DFT results

At the PBEsol+D3 level, a (11-20)-oriented surface of rhombohedral Cd<sub>3</sub>Mg<sub>2</sub>S<sub>3</sub>Se<sub>2</sub> (R3m) (d<sub>slab</sub> = 4.1 Å) shows a CBM depth below vacuum of 3.32 eV. According to HSE06, a (100)-oriented surface of tetragonal GdKTe<sub>4</sub> (P4/nbm) (d<sub>slab</sub> = 13.5 Å) has a CBM depth below vacuum of 3.58 eV. According to HLE16, a (100)-oriented surface of monoclinic Pb<sub>3</sub>S<sub>5</sub>Sn<sub>2</sub> (C2/m) (d<sub>slab</sub> = 10.6 Å) has a CBM depth below vacuum of 5.11 eV. According to PBEsol, a (001)-oriented surface of tetragonal GeO<sub>4</sub>Si (P-42<sub>1</sub>m) (d<sub>slab</sub> = 11.2 Å) has a CBM depth below vacuum of 5.39 eV. According to PBEsol, a (100)-oriented surface of triclinic HgS<sub>2</sub>Tl<sub>4</sub> (P-1) (d<sub>slab</sub> = 3.9 Å) has a CBM depth below vacuum of 3.43 eV. According to r²SCAN, a (101)-oriented surface of tetragonal BaBe<sub>2</sub>N<sub>2</sub> (I4/mcm) (d<sub>slab</sub> = 9.3 Å) has a CBM depth below vacuum of 1.33 eV. According to HSE06, a (010)-oriented surface of monoclinic LuO<sub>6</sub>ScY<sub>2</sub> (P2<sub>1</sub>/c) (d<sub>slab</sub> = 10.9 Å) has a CBM depth below vacuum of 1.71 eV. At the r²SCAN level, a (11-20)-oriented surface of trigonal AlBaHSn (P3m1) (d<sub>slab</sub> = 9.1 Å) shows a CBM depth below vacuum of 3.25 eV.